{"formula": "sodium metaantimonite", "sg": "C2/c", "xc": "DFT-PBE", "volume [Å^3/atom]": 16.2}